Calculated properties

At the transition-state theory on rev-vdW-DF2//r2SCAN+rVV10 level, the reaction Ru(PhEt)(Et-chd) → Ru(PhEt)* + Et-chd (Ru(PhEt)(Et-chd) = (1-ethyl-1,4-cyclohexadiene)(ethylbenzene)ruthenium) on adsorbate-free amorphous HfO2 (lateral cell area 1.19 nm², under 10 Pa of gas) (remark: this method missed its lab check on sticking probabilities; a lower path may exist; crowded by its periodic images; one patch of a glass that a learned potential made) shows an Arrhenius activation energy of the surface reaction starting from the adsorbed state at 250 °C of 1.62 eV, a log10 of the forward rate constant from the adsorbed state (s⁻¹) at 250 °C of -0.5, a decadic logarithm of the reverse reaction rate constant, k in s⁻¹, at 250 °C of 1.2 and a log10 of the reaction probability at 250 °C of -6.5.